First-principles data

With r2SCAN+D3(BJ), we obtain for yttrium monochloride (#166) a volume per atom of 28.0 Å³ per atom.
With revTPSS, we obtain for ordered Si0.5Ge0.5O2 (#119) (remark: doubtful: it includes the strain energy of another functional's geometry) an E_form of -2.11 eV per atom.
With LDA, we obtain for CdZnV4O8 (#216) an E_form of -2.30 eV per atom.
Measurements on unstrained Cs2AgBiBr6 (double perovskite, Fm-3m) find a band gap of 1.95 eV. With HSE06, we obtain for CABB (#225) ((001) plane strained biaxially by -1.6%) a calculated energy gap of 1.92 eV.